DFT results

r²SCAN + spin-orbit coupling run on monoclinic SiAs, mobile holes (h⁺) (remark: The undoped crystal's own electrons and holes change the coefficient by 10 μV/K or more up to 10¹⁸ per cm³ at 900 K, and the second set's often at heavier doping and lower temperature too. Those values hang on the gap, and on giving electrons and holes the same relaxation time. r2SCAN usually makes a gap too narrow. HSE06 gives these bands a gap of 1.51 eV) finished: thermoelectric power (TEP) at 600 K with doping of 1e+18 per cubic centimetre = 601 μV/K, thermoelectric power (TEP) at 600 K with doping of 1e+19 per cubic centimetre = 403 μV/K, thermoelectric power (TEP) at 600 K with doping of 1e+20 per cubic centimetre = 202 μV/K, thermoelectric power (TEP) at 600 K with doping of 1e+21 per cubic centimetre = 37 μV/K
r²SCAN + spin-orbit coupling run on rhombohedral LaYO2 (No. 166), mobile holes (h⁺) (remark: The undoped crystal's own electrons and holes change the coefficient by 10 μV/K or more up to 10²⁰ per cm³ at 300 K, up to 10²¹ at 600 K and up to 10²¹ at 900 K, and the second set's often at heavier doping and lower temperature too. Those values, of which some even have their sign reversed, hang on the overlap, and on giving electrons and holes the same relaxation time. r2SCAN can close a real gap. HSE06 gives these bands no gap) finished: thermoelectric power (TEP) at 600 K with doping of 1e+18 per cubic centimetre = -18 μV/K, thermoelectric power (TEP) at 600 K with doping of 1e+19 per cubic centimetre = -17 μV/K, thermoelectric power (TEP) at 600 K with doping of 1e+20 per cubic centimetre = -7 μV/K, thermoelectric power (TEP) at 600 K with doping of 1e+21 per cubic centimetre = 49 μV/K
HSE06 + spin-orbit coupling run on orthorhombic LaCoAl4 (No. 51), electron carriers finished: thermoelectric power (TEP) at 600 K with doping of 1e+18 per cubic centimetre = -15 μV/K, thermoelectric power (TEP) at 600 K with doping of 1e+19 per cubic centimetre = -15 μV/K, thermoelectric power (TEP) at 600 K with doping of 1e+20 per cubic centimetre = -20 μV/K, thermoelectric power (TEP) at 600 K with doping of 1e+21 per cubic centimetre = -45 μV/K
HSE06 + spin-orbit coupling run on cubic Sr2HfZrO6 (No. 225), electron carriers finished: thermoelectric power (TEP) at 600 K with doping of 1e+18 per cubic centimetre = -601 μV/K, thermoelectric power (TEP) at 600 K with doping of 1e+19 per cubic centimetre = -404 μV/K, thermoelectric power (TEP) at 600 K with doping of 1e+20 per cubic centimetre = -219 μV/K, thermoelectric power (TEP) at 600 K with doping of 1e+21 per cubic centimetre = -83 μV/K
HSE06 + spin-orbit coupling run on alpha-Mg2V2O7 (P21/c), electrons (remark: The electrons are so heavy that they may hop rather than move in bands, which the calculation assumes) finished: thermoelectric power (TEP) at 600 K with doping of 1e+18 per cubic centimetre = -877 μV/K, thermoelectric power (TEP) at 600 K with doping of 1e+19 per cubic centimetre = -678 μV/K, thermoelectric power (TEP) at 600 K with doping of 1e+20 per cubic centimetre = -480 μV/K, thermoelectric power (TEP) at 600 K with doping of 1e+21 per cubic centimetre = -283 μV/K
r²SCAN + spin-orbit coupling run on Bi2(SO4)(TeO3)2 (C2/c), electrons finished: thermoelectric power (TEP) at 600 K with doping of 1e+18 per cubic centimetre = -742 μV/K, thermoelectric power (TEP) at 600 K with doping of 1e+19 per cubic centimetre = -544 μV/K, thermoelectric power (TEP) at 600 K with doping of 1e+20 per cubic centimetre = -346 μV/K, thermoelectric power (TEP) at 600 K with doping of 1e+21 per cubic centimetre = -150 μV/K
HSE06 + spin-orbit coupling run on orthorhombic RuSi2 (No. 64), electron carriers finished: thermoelectric power (TEP) at 600 K with doping of 1e+18 per cubic centimetre = -637 μV/K, thermoelectric power (TEP) at 600 K with doping of 1e+19 per cubic centimetre = -441 μV/K, thermoelectric power (TEP) at 600 K with doping of 1e+20 per cubic centimetre = -261 μV/K, thermoelectric power (TEP) at 600 K with doping of 1e+21 per cubic centimetre = -139 μV/K
r²SCAN + spin-orbit coupling run on monoclinic RbLiSO4 (No. 14), mobile holes (h⁺) (remark: The holes are so heavy that they may hop rather than move in bands, which the calculation assumes) finished: thermoelectric power (TEP) at 600 K with doping of 1e+18 per cubic centimetre = 834 μV/K, thermoelectric power (TEP) at 600 K with doping of 1e+19 per cubic centimetre = 636 μV/K, thermoelectric power (TEP) at 600 K with doping of 1e+20 per cubic centimetre = 437 μV/K, thermoelectric power (TEP) at 600 K with doping of 1e+21 per cubic centimetre = 240 μV/K
HSE06 + spin-orbit coupling run on hexagonal KHgSb (No. 194), electron carriers finished: thermoelectric power (TEP) at 600 K with doping of 1e+18 per cubic centimetre = -200 μV/K, thermoelectric power (TEP) at 600 K with doping of 1e+19 per cubic centimetre = -206 μV/K, thermoelectric power (TEP) at 600 K with doping of 1e+20 per cubic centimetre = -76 μV/K
r²SCAN + spin-orbit coupling run on rhombohedral Bi2Sb2S3 (No. 166), mobile holes (h⁺) (remark: The undoped crystal's own electrons and holes change the coefficient by 10 μV/K or more up to 10¹⁸ per cm³ at 300 K, up to 10²⁰ at 600 K and up to 10²⁰ at 900 K, and the second set's often at heavier doping and lower temperature too. Those values, of which some even have their sign reversed, hang on the gap, and on giving electrons and holes the same relaxation time. r2SCAN usually makes a gap too narrow. HSE06 gives these bands a gap of 0.20 eV) finished: thermoelectric power (TEP) at 600 K with doping of 1e+18 per cubic centimetre = -11 μV/K, thermoelectric power (TEP) at 600 K with doping of 1e+19 per cubic centimetre = 91 μV/K, thermoelectric power (TEP) at 600 K with doping of 1e+20 per cubic centimetre = 180 μV/K, thermoelectric power (TEP) at 600 K with doping of 1e+21 per cubic centimetre = 45 μV/K
HSE06 + spin-orbit coupling run on triclinic Bi4MgO8 (No. 2), mobile holes (h⁺) finished: thermoelectric power (TEP) at 600 K with doping of 1e+18 per cubic centimetre = 719 μV/K, thermoelectric power (TEP) at 600 K with doping of 1e+19 per cubic centimetre = 521 μV/K, thermoelectric power (TEP) at 600 K with doping of 1e+20 per cubic centimetre = 326 μV/K, thermoelectric power (TEP) at 600 K with doping of 1e+21 per cubic centimetre = 144 μV/K
r²SCAN + spin-orbit coupling run on CsOH (Pnma), holes finished: thermoelectric power (TEP) at 600 K with doping of 1e+18 per cubic centimetre = 880 μV/K, thermoelectric power (TEP) at 600 K with doping of 1e+19 per cubic centimetre = 681 μV/K, thermoelectric power (TEP) at 600 K with doping of 1e+20 per cubic centimetre = 483 μV/K, thermoelectric power (TEP) at 600 K with doping of 1e+21 per cubic centimetre = 285 μV/K
HSE06 + spin-orbit coupling run on MgMoO4 (C2/c), holes finished: thermoelectric power (TEP) at 600 K with doping of 1e+18 per cubic centimetre = 684 μV/K, thermoelectric power (TEP) at 600 K with doping of 1e+19 per cubic centimetre = 486 μV/K, thermoelectric power (TEP) at 600 K with doping of 1e+20 per cubic centimetre = 289 μV/K, thermoelectric power (TEP) at 600 K with doping of 1e+21 per cubic centimetre = 113 μV/K
r²SCAN + spin-orbit coupling run on orthorhombic CaMg3O4 (No. 47), electron carriers finished: thermoelectric power (TEP) at 600 K with doping of 1e+18 per cubic centimetre = -453 μV/K, thermoelectric power (TEP) at 600 K with doping of 1e+19 per cubic centimetre = -260 μV/K, thermoelectric power (TEP) at 600 K with doping of 1e+20 per cubic centimetre = -97 μV/K
HSE06 + spin-orbit coupling run on orthorhombic SiP2 (No. 55), mobile holes (h⁺) finished: thermoelectric power (TEP) at 600 K with doping of 1e+18 per cubic centimetre = 642 μV/K, thermoelectric power (TEP) at 600 K with doping of 1e+19 per cubic centimetre = 444 μV/K, thermoelectric power (TEP) at 600 K with doping of 1e+20 per cubic centimetre = 250 μV/K, thermoelectric power (TEP) at 600 K with doping of 1e+21 per cubic centimetre = 86 μV/K
r²SCAN + spin-orbit coupling run on Cd2Si2As3P (C2), electrons finished: thermoelectric power (TEP) at 600 K with doping of 1e+18 per cubic centimetre = -458 μV/K, thermoelectric power (TEP) at 600 K with doping of 1e+19 per cubic centimetre = -285 μV/K, thermoelectric power (TEP) at 600 K with doping of 1e+20 per cubic centimetre = -172 μV/K, thermoelectric power (TEP) at 600 K with doping of 1e+21 per cubic centimetre = -85 μV/K
HSE06 + spin-orbit coupling run on monoclinic Ag2HgSiSe2S2 (No. 5), mobile holes (h⁺) finished: thermoelectric power (TEP) at 600 K with doping of 1e+18 per cubic centimetre = 659 μV/K, thermoelectric power (TEP) at 600 K with doping of 1e+19 per cubic centimetre = 461 μV/K, thermoelectric power (TEP) at 600 K with doping of 1e+20 per cubic centimetre = 269 μV/K, thermoelectric power (TEP) at 600 K with doping of 1e+21 per cubic centimetre = 115 μV/K
HSE06 + spin-orbit coupling run on Ag2AlBSe4 (I-4), holes finished: thermoelectric power (TEP) at 600 K with doping of 1e+18 per cubic centimetre = 733 μV/K, thermoelectric power (TEP) at 600 K with doping of 1e+19 per cubic centimetre = 535 μV/K, thermoelectric power (TEP) at 600 K with doping of 1e+20 per cubic centimetre = 339 μV/K, thermoelectric power (TEP) at 600 K with doping of 1e+21 per cubic centimetre = 157 μV/K
HSE06 + spin-orbit coupling run on rhombohedral In4SnS8 (No. 160), electron carriers finished: thermoelectric power (TEP) at 600 K with doping of 1e+18 per cubic centimetre = -350 μV/K, thermoelectric power (TEP) at 600 K with doping of 1e+19 per cubic centimetre = -168 μV/K, thermoelectric power (TEP) at 600 K with doping of 1e+20 per cubic centimetre = -53 μV/K
HSE06 + spin-orbit coupling run on rhombohedral LaAgO2 (No. 166), electron carriers finished: thermoelectric power (TEP) at 600 K with doping of 1e+18 per cubic centimetre = -668 μV/K, thermoelectric power (TEP) at 600 K with doping of 1e+19 per cubic centimetre = -470 μV/K, thermoelectric power (TEP) at 600 K with doping of 1e+20 per cubic centimetre = -276 μV/K, thermoelectric power (TEP) at 600 K with doping of 1e+21 per cubic centimetre = -109 μV/K
HSE06 + spin-orbit coupling run on Cs2HgPdCl6 (I4/mmm), holes finished: thermoelectric power (TEP) at 600 K with doping of 1e+18 per cubic centimetre = 673 μV/K, thermoelectric power (TEP) at 600 K with doping of 1e+19 per cubic centimetre = 475 μV/K, thermoelectric power (TEP) at 600 K with doping of 1e+20 per cubic centimetre = 277 μV/K, thermoelectric power (TEP) at 600 K with doping of 1e+21 per cubic centimetre = 95 μV/K
HSE06 + spin-orbit coupling run on trigonal Ba3ZrTi2O9 (No. 164), mobile holes (h⁺) finished: thermoelectric power (TEP) at 600 K with doping of 1e+18 per cubic centimetre = 809 μV/K, thermoelectric power (TEP) at 600 K with doping of 1e+19 per cubic centimetre = 611 μV/K, thermoelectric power (TEP) at 600 K with doping of 1e+20 per cubic centimetre = 413 μV/K, thermoelectric power (TEP) at 600 K with doping of 1e+21 per cubic centimetre = 216 μV/K
r²SCAN + spin-orbit coupling run on Li10B14O25Cl2 (F23), holes (remark: The holes are so heavy that they may hop rather than move in bands, which the calculation assumes) finished: thermoelectric power (TEP) at 600 K with doping of 1e+18 per cubic centimetre = 868 μV/K, thermoelectric power (TEP) at 600 K with doping of 1e+19 per cubic centimetre = 670 μV/K, thermoelectric power (TEP) at 600 K with doping of 1e+20 per cubic centimetre = 471 μV/K, thermoelectric power (TEP) at 600 K with doping of 1e+21 per cubic centimetre = 272 μV/K
r²SCAN + spin-orbit coupling run on monoclinic SrSnSe2 (No. 8), electron carriers (remark: The undoped crystal's own electrons and holes change the coefficient by 10 μV/K or more up to 10¹⁸ per cm³ at 600 K and up to 10¹⁹ at 900 K, and the second set's often at heavier doping and lower temperature too. Those values hang on the gap, and on giving electrons and holes the same relaxation time. r2SCAN usually makes a gap too narrow. HSE06 gives these bands a gap of 0.62 eV) finished: thermoelectric power (TEP) at 600 K with doping of 1e+18 per cubic centimetre = -446 μV/K, thermoelectric power (TEP) at 600 K with doping of 1e+19 per cubic centimetre = -270 μV/K, thermoelectric power (TEP) at 600 K with doping of 1e+20 per cubic centimetre = -115 μV/K